First-principles data

According to M08-SO, alpha-mercuric sulfide has a theoretical smallest direct gap of 4.309 eV. As measured, it has a band gap of 2.0 eV (α (cinnabar, hexagonal)).
According to DFT (PBEsol), Ag5 As1 Y1 (P4/mmm) (remark: without LO-TO splitting) has a top optical phonon of 172 cm⁻¹.
According to PET-OMAD-S (machine-learned potential), Ag1 Cu3 Mg1 Sc1 (R3m) has an energy of formation of -0.19 eV per atom.
At the r2SCAN+D4 level, Bi2 Ga1 In1 S2 (Cm) shows a hole mass (harmonic mean over directions) of 0.221 m_e.
At the TPSS level, Pt2 Ru1 (I4/mmm) (remark: doubtful: it includes the strain energy of another functional's geometry) shows an energy of formation of 0.15 eV per atom.
According to HSE06 hybrid DFT, Al1 Ga1 In2 Se4 (P1) has a hole mass (harmonic mean over directions) of 0.361 m_e and an energy of mixing from InAlSe2 and InGaSe2 in the P-1 structure of 1.295 meV/atom.
At the DFT (PBEsol) level, Sc2Ni3Pt (R-3m) shows a volume of 14.1 Å³ per atom.
According to HSE06+D3(BJ), Bi1 P5 (Cm) (remark: doubtful: it includes the strain energy of another functional's geometry) has an energy of formation of 0.13 eV per atom.
According to MACE-MPA-0 (machine-learned potential), Y4AgAu3Te2 (Imm2) has a bulk modulus of 67 GPa.
According to DFT-LDA, Bi2STeCl2 (P3m1) has a volume of 28.5 Å³ per atom.
At the MACE-MPA-0 (machine-learned potential) level, Li5 Zn4 (P-3m1) shows a lowest optical phonon at the zone centre (negative if imaginary) of 73.00 cm⁻¹.
According to TASK, Rb2K2SeS (Pmn21) (+1% biaxial strain in the (010) plane, other dimensions held) has a theoretical band gap of 4.87 eV.
According to DFT (PBEsol), InAlSe3 (Cc) has a volume of 26.7 Å³ per atom.
At the DFT (PBEsol) level, Ir2 Pd1 Ti3 (P4/mmm) shows a bulk modulus of 216 GPa.
According to DFT (PBEsol), Ca1 S6 Sr1 (P-4) (remark: without LO-TO splitting) has a top optical phonon of 449 cm⁻¹.
At the PBEsol+DMFT level, Fe1 Mn2 Si1 (P4/mmm) shows a largest lasting moment of a d shell in the paramagnet of 1.958 μB and a largest instantaneous moment of a d shell of 2.353 μB.
At the DFT (PBEsol) level, Cd2 S1 Se4 Te1 Zn4 (P1) shows a theoretical smallest direct gap of 1.046 eV.
According to EAM (force field), Al7 Ti1 (Fm-3m) (remark: without LO-TO splitting) has a top optical phonon of 304 cm⁻¹.
According to ωB97X, LiBaInSb2 (I-4m2) (remark: doubtful: the run may have ended in a false, metastable or unconverged electronic or spin state) has a theoretical smallest direct gap of 3.720 eV.
At the HSE06 hybrid DFT level, Be1 S4 Zn3 (R3m) (+2.4% strain along [1-100], no Poisson relaxation) shows a theoretical band gap of 3.68 eV.
At the r2SCAN meta-GGA level, Nb2Pt (I4/mcm) (on the lattice of Nb2Co) shows a resistivity times mean free path, ρλ (along c) of 9.926 10⁻¹⁶ Ω m².
At the SCAN level, Ag2 Sr1 Te2 (P-3m1) (at the lattice parameters of CaAg2Te2) shows a theoretical smallest direct gap of 1.287 eV.
According to r2SCAN meta-GGA, Rb4AuICl2 (P2/m) has a mean electronic relative permittivity of 2.683 and a long-wavelength refractive index (mean over directions) of 1.638.
At the HSE06 hybrid DFT level, rhombohedral alite (C3S) (uniaxial [0001] strain of +0.5%) shows a theoretical band gap of 4.84 eV.